DFT results

Cs2Ge2S5 (No. 15) by HSE06 hybrid DFT → computed direct band gap 3.68 eV
AsInTeZn (No. 31) by HSE06 hybrid DFT → computed direct band gap 1.24 eV
BiLiO2 (No. 13) by HSE06 hybrid DFT → computed direct band gap 3.50 eV
As2BaInNa (No. 36) by HSE06 hybrid DFT → computed direct band gap 0.84 eV, calculated density 5.05 g cm⁻³, energy relative to competing phases -36 meV per atom
Ca3GeSe4 (No. 31) by HSE06 hybrid DFT → computed direct band gap 1.53 eV
Bi2K3Y (No. 186) by HSE06 hybrid DFT → computed direct band gap 1.03 eV
Th3Rh2SnSb2 (P3m1) by HSE06 hybrid DFT → computed direct band gap 0.62 eV
CaCl2F8 (No. 124) by PBE0 → computed direct band gap 6.49 eV, calculated density 2.41 g cm⁻³
AgF2LaO (No. 62) by r2SCAN meta-GGA → computed direct band gap 2.13 eV
CaGeP2S6 (No. 146) by HSE06 hybrid DFT → computed direct band gap 2.95 eV
Br4Hf2N2Pt (No. 12) by HSE06 hybrid DFT → computed direct band gap 2.77 eV
Li3GaF6 (C2/m) by r2SCAN meta-GGA → computed direct band gap 7.61 eV